{"formula": "Si-N-C glass (35 at.% N and 29 at.% C, balance Si, 2.756 g/cm3)", "xc": "r²SCAN with HSE06's shift", "remark": "a learned potential made the glass; this method failed a lab check: refractive index", "optical constant n at 633 nm": 2.440}
{"formula": "amorphous Si91H9 at 2.226 g/cm³", "xc": "r²SCAN with HSE06's shift", "remark": "a learned potential made the glass; this method failed a lab check: refractive index", "optical constant n at 633 nm": 4.138}
{"formula": "In0.64Al0.36Ox glass", "xc": "r²SCAN with HSE06's shift", "remark": "a learned potential made the glass", "optical constant n at 633 nm": 1.956}
{"formula": "SiH glass (atomic ratio Si:H = 58:42, 2.069 g/cm3)", "xc": "r²SCAN with HSE06's shift", "remark": "a learned potential made the glass; this method failed a lab check: refractive index", "optical constant n at 633 nm": 3.398}
{"formula": "Sn0.4Zn0.4Ge0.2O1.6 glass", "xc": "r²SCAN with HSE06's shift", "remark": "a learned potential made the glass", "optical constant n at 633 nm": 1.983}
{"formula": "N-Si-C glass (47 at.% Si and 5 at.% C, balance N, 2.878 g/cm3)", "xc": "r²SCAN with HSE06's shift", "remark": "a learned potential made the glass; this method failed a lab check: refractive index", "optical constant n at 633 nm": 2.305}
{"formula": "Zn0.5Al0.28Mg0.22O1.14 glass", "xc": "r²SCAN with HSE06's shift", "remark": "a learned potential made the glass", "optical constant n at 633 nm": 1.827}
{"formula": "amorphous Si46N39C15 at 2.568 g/cm³", "xc": "r²SCAN with HSE06's shift", "remark": "a learned potential made the glass; this method failed a lab check: refractive index", "optical constant n at 633 nm": 2.248}
{"formula": "SnGeOx glass (Sn:Ge = 80:20)", "xc": "r²SCAN with HSE06's shift", "remark": "a learned potential made the glass", "optical constant n at 633 nm": 2.042}
{"formula": "In0.73Zn0.18Zr0.09O1.45 glass", "xc": "r²SCAN with HSE06's shift", "remark": "a learned potential made the glass", "optical constant n at 633 nm": 2.124}
{"formula": "silicon magnesium lanthanum oxynitride glass (Si0.53Mg0.39La0.08O1.241N0.219)", "xc": "r²SCAN with HSE06's shift", "remark": "a learned potential made the glass", "optical constant n at 633 nm": 1.696}
{"formula": "Si0.64B0.24Al0.07Ti0.05O1.85 glass", "xc": "r²SCAN with HSE06's shift", "remark": "a learned potential made the glass", "optical constant n at 633 nm": 1.499}